{"compound": "LaTaO4", "space_group": "Cmc21", "method": "HSE06 with spin-orbit coupling", "single-axis share of the spin texture at the conduction band minimum in HSE06 [%]": 70, "CB-edge spin splitting Δc from HSE06 [meV]": 46, "αR (CBM, HSE06) [eV Å]": 0.46, "HSE06 overall share of conduction-band-edge spins along a single axis [%]": 70}
{"compound": "Ga(NH2)Te", "space_group": "Cmc2_1", "method": "HSE06 with spin-orbit coupling", "single-axis share of the spin texture at the conduction band minimum in HSE06 [%]": 87, "CB-edge spin splitting Δc from HSE06 [meV]": 4, "HSE06 band gap including spin-orbit coupling [eV]": 2.94, "fraction of the valence-band-edge spin texture along a single axis (HSE06) [%]": 100, "VBM spin splitting (HSE06) [meV]": 97, "αR (CBM, HSE06) [eV Å]": 0.28}
{"compound": "BiTeBr", "space_group": "P3m1", "method": "HSE06 with spin-orbit coupling", "single-axis share of the spin texture at the conduction band minimum in HSE06 [%]": 50, "CB-edge spin splitting Δc from HSE06 [meV]": 147, "HSE06 band gap including spin-orbit coupling [eV]": 0.50, "fraction of the valence-band-edge spin texture along a single axis (HSE06) [%]": 50, "VBM spin splitting (HSE06) [meV]": 169, "αR (CBM, HSE06) [eV Å]": 2.68, "experiment": "optical gap = 0.55 eV (E parallel to c)"}
{"compound": "Al(SeH)Se", "space_group": "Pm", "method": "HSE06 with spin-orbit coupling", "single-axis share of the spin texture at the conduction band minimum in HSE06 [%]": 96, "CB-edge spin splitting Δc from HSE06 [meV]": 18, "HSE06 band gap including spin-orbit coupling [eV]": 3.80, "fraction of the valence-band-edge spin texture along a single axis (HSE06) [%]": 100, "VBM spin splitting (HSE06) [meV]": 67, "αR (CBM, HSE06) [eV Å]": 0.18}
{"compound": "Pb6CdTeO10", "space_group": "C222_1", "method": "HSE06 with spin-orbit coupling", "single-axis share of the spin texture at the conduction band minimum in HSE06 [%]": 62, "CB-edge spin splitting Δc from HSE06 [meV]": 17, "HSE06 band gap including spin-orbit coupling [eV]": 2.93, "fraction of the valence-band-edge spin texture along a single axis (HSE06) [%]": 95, "VBM spin splitting (HSE06) [meV]": 9, "αR (CBM, HSE06) [eV Å]": 0.39}
{"compound": "BiTeI", "space_group": "P3m1", "method": "HSE06 with spin-orbit coupling", "single-axis share of the spin texture at the conduction band minimum in HSE06 [%]": 50, "CB-edge spin splitting Δc from HSE06 [meV]": 380, "HSE06 band gap including spin-orbit coupling [eV]": 0.24, "fraction of the valence-band-edge spin texture along a single axis (HSE06) [%]": 50, "VBM spin splitting (HSE06) [meV]": 282, "αR (CBM, HSE06) [eV Å]": 4.22, "experiment": "optical gap = 0.39 eV (295 K, absorption)"}
{"compound": "AlI2Br", "space_group": "Cmc21", "method": "HSE06 with spin-orbit coupling", "single-axis share of the spin texture at the conduction band minimum in HSE06 [%]": 78, "CB-edge spin splitting Δc from HSE06 [meV]": 3, "HSE06 band gap including spin-orbit coupling [eV]": 3.87, "fraction of the valence-band-edge spin texture along a single axis (HSE06) [%]": 100, "VBM spin splitting (HSE06) [meV]": 31, "αR (CBM, HSE06) [eV Å]": 0.14}
{"compound": "AgCdGaTe3", "space_group": "Cm", "method": "HSE06 with spin-orbit coupling", "single-axis share of the spin texture at the conduction band minimum in HSE06 [%]": 58, "CB-edge spin splitting Δc from HSE06 [meV]": 2, "HSE06 band gap including spin-orbit coupling [eV]": 0.69, "fraction of the valence-band-edge spin texture along a single axis (HSE06) [%]": 66, "VBM spin splitting (HSE06) [meV]": 9, "αR (CBM, HSE06) [eV Å]": 0.34}
{"compound": "K2Bi2Ta2WO12", "space_group": "Ama2", "method": "HSE06 with spin-orbit coupling", "single-axis share of the spin texture at the conduction band minimum in HSE06 [%]": 100, "CB-edge spin splitting Δc from HSE06 [meV]": 74, "αR (CBM, HSE06) [eV Å]": 0.55, "HSE06 overall share of conduction-band-edge spins along a single axis [%]": 100}
{"compound": "CdSb2Po2I4", "space_group": "P3m1", "method": "HSE06 with spin-orbit coupling", "single-axis share of the spin texture at the conduction band minimum in HSE06 [%]": 50, "CB-edge spin splitting Δc from HSE06 [meV]": 287, "HSE06 band gap including spin-orbit coupling [eV]": 0.10, "fraction of the valence-band-edge spin texture along a single axis (HSE06) [%]": 50, "VBM spin splitting (HSE06) [meV]": 437, "αR (CBM, HSE06) [eV Å]": 2.61}
{"compound": "ZrPo3Cl6", "space_group": "P2", "method": "HSE06 with spin-orbit coupling", "single-axis share of the spin texture at the conduction band minimum in HSE06 [%]": 99, "CB-edge spin splitting Δc from HSE06 [meV]": 227, "HSE06 band gap including spin-orbit coupling [eV]": 1.02, "fraction of the valence-band-edge spin texture along a single axis (HSE06) [%]": 99, "VBM spin splitting (HSE06) [meV]": 373, "linear spin-splitting coefficient at the conduction band minimum (HSE06) [eV Å]": 1.45}
{"compound": "chalcopyrite AgGaTe2", "method": "HSE06 with spin-orbit coupling", "single-axis share of the spin texture at the conduction band minimum in HSE06 [%]": 50, "CB-edge spin splitting Δc from HSE06 [meV]": 0.000, "HSE06 band gap including spin-orbit coupling [eV]": 1.19, "fraction of the valence-band-edge spin texture along a single axis (HSE06) [%]": 50, "VBM spin splitting (HSE06) [meV]": 17, "HSE06 valence-band split-off gap Δso [eV]": 0.823, "experiment": "band gap = 1.31 eV (chalcopyrite, 300 K, direct)"}
{"compound": "half-Heusler YPdSb", "method": "HSE06 with spin-orbit coupling", "single-axis share of the spin texture at the conduction band minimum in HSE06 [%]": 50, "CB-edge spin splitting Δc from HSE06 [meV]": 4, "HSE06 band gap including spin-orbit coupling [eV]": 0.34, "VBM spin splitting (HSE06) [meV]": 1, "HSE06 valence-band split-off gap Δso [eV]": 0.360, "linear spin-splitting coefficient at the conduction band minimum (HSE06) [eV Å]": 0.21}
{"compound": "WOBr4", "space_group": "I4", "method": "HSE06 with spin-orbit coupling", "single-axis share of the spin texture at the conduction band minimum in HSE06 [%]": 50, "CB-edge spin splitting Δc from HSE06 [meV]": 14, "HSE06 band gap including spin-orbit coupling [eV]": 1.57, "fraction of the valence-band-edge spin texture along a single axis (HSE06) [%]": 100, "VBM spin splitting (HSE06) [meV]": 8, "linear spin-splitting coefficient at the conduction band minimum (HSE06) [eV Å]": 0.27}